Computed values

Compound, Space group, Case, Functional, Remark, Result
Ti3SiC2, "P63/mmc, #194", interstitial vanadium diffusion, PBEsol on r2SCAN geometries, -, transition-state vanadium magnetic moment 0 μB
OsAl, "Pm-3m, #221", "Ar_{i} center, most stable site, Ar next to 4 Al and 2 Os, host Os displaced off the lattice sites, Ar taken from Ar gas", PBEsol on rescaled r2SCAN geometries, "not checked against measurements; the small cell strains the interstitial, raising its energy", solution energy without ZPE correction 12.01 eV; zero-point-corrected dissolution energy (zero-point term from r²SCAN) 12.06 eV
solution-phase oxidation of the Si-Si linkage of SiH3-SiH3 (a molecular cluster representing silicon) by HO2⁻ in water, -, "2 further explicit waters, etchant at 1 mol/L, multistep oxidation", ωB97M-V/SMD//B3LYP-D4, this method missed its lab check; the change with temperature is unreliable, Gibbs free energy of activation ΔG‡ at 80 °C for the greatest climb from the reactants or any previously reached minimum 66.3 kJ mol⁻¹; common logarithm of the transition-state theory (TST) rate per bond per second in 1 molar etchant at 80 °C 3.1
gallium on the arsenic site near the interface of Al2O3 on cation-terminated In0.5Ga0.5As(001), -, "8.0 Å into the In0.5Ga0.5As from interface 1, the upper cation-terminated (001) face of In0.5Ga0.5As against Al2O3, at a site bonded to 2 Ga + 2 In, Fermi level at the VBM of In0.5Ga0.5As, against α-Ga and grey As", HISS, one site in one model; a hybrid's energy for a metal is a doubtful reference; not checked against measurements, defect formation energy in charge state +2 2.81 eV; defect formation energy in charge state +1 2.50 eV; defect formation energy in charge state 0 2.50 eV; defect formation energy in charge state -1 3.04 eV; defect formation energy in charge state -2 3.98 eV
diamond cubic Si, "Fd-3m, #227", "In_{Si}-Pt_{Si}, net spin 0 μB at charge +1 and 1 μB at charge 0", hybrid DFT (HSE06), such values missed their lab check, "reorganisation energy λ for q = +1, starting at the q = 0 equilibrium geometry 0.14 eV; S_HR in charge state +1, from the geometry of charge state 0 12; effective phonon energy at charge +1, +1/0 configuration coordinate 11 meV; reorganisation energy λ for q = 0, starting at the q = +1 equilibrium geometry 0.15 eV; S_HR in charge state 0, from the geometry of charge state +1 14; effective phonon energy at charge 0, +1/0 configuration coordinate 11 meV"
the reaction CH3I* → CH3* + I* on Mo/Si-terminated tetragonal MoSi2(110), -, -, RPBE//rev-vdW-DF2, -, activation energy from the adsorbed reactant 0.85 eV; TS energy vs. gas-phase reactant 0.50 eV
the aqueous cleavage of the Ge-O bond of Ge(OH)-OGeOH (a cluster model of GeO) by acid hydrolysis with H3O⁺, -, "3 further explicit waters, etchant at 1 mol/L, a second alternative to the lowest path found, associative path", ωB97M-V/SMD//B3LYP-D4, this method missed its lab check, Gibbs free energy of activation ΔG‡ at 25 °C for the greatest climb from the reactants or any previously reached minimum 29.5 kJ mol⁻¹
reaction RuCp2* → Ru(cyclo[CCHCHCHCH])(Cp)* + H* on Al-terminated RuAl(100) precovered with 16.1 H per nm², -, 1.61 nm² cell, RPBE//rev-vdW-DF2, "the barrier may be too high, as the path starts above the reactants' lowest state; the barrier may be too low, as DFT didn't follow the whole path; any barrier to entering the layer is left out", TS energy vs. gas-phase reactant 0.49 eV